Calculated properties

Nb6SnSb (space group Pm-3), (221) surface
functional: DFT (r2SCAN)
work function: 3.86 eV

Ca2ZnAl3 (space group R-3m, #166)
functional: DFT-PBEsol
net magnetic moment: 0.00 μB per atom

nickel monofluoride (space group Cmmm, #65)
functional: r2SCAN+U
formation energy: -1.00 eV per atom

NaAg2Cl3 (space group I4/mmm, #139)
functional: DFT (r2SCAN)
formation energy: -1.13 eV per atom

KCeNi2As2 (space group P-3m1, #164)
functional: DFT (r2SCAN)
volume: 21.4 Å³ per atom

TlPSe2S (space group Cmmm)
functional: r2SCAN+rVV10
formation energy: -0.24 eV per atom

Pb2Ti3O8 (space group C2/m, #12)
functional: r2SCAN, of the electrons alone, at long wavelengths
birefringence: 0.129
refractive index: 2.390

Li2NbOCl4 (space group C2/m, #12)
functional: r2SCAN+rVV10
net magnetic moment: 0.00 μB per atom

Li2SrNi2Si2 (space group R-3m, #166)
functional: DFT (r2SCAN)
density: 3.84 g/cm³
cohesive energy: 3.71 eV/atom
states at Fermi level: 0.582 per eV per atom

KAs4O6I (space group P6/mmm, #191)
functional: r2SCAN+rVV10
formation energy: -1.40 eV per atom

LiCa (space group Pm-3m)
functional: DFT (LDA)
density: 1.35 g/cm³
states at Fermi level: 1.03 per eV per atom

YNi2Pt3 (space group Imma, #74), element: Y
functional: a learned potential, harmonic, on a structure that the potential relaxed and DFT didn't
lowest optical phonon at Γ (negative if imaginary) by a learned potential: 18 cm⁻¹
highest phonon at Γ without the LO shift by a learned potential: 307 cm⁻¹
lowest phonon among the waves that double the cell (negative if imaginary) by a learned potential: 9 cm⁻¹
most imaginary phonon (negative, or 0 if there is none) by a learned potential: 0 cm⁻¹
top of the phonon spectrum by a learned potential: 318 cm⁻¹
mean phonon frequency by a learned potential: 149 cm⁻¹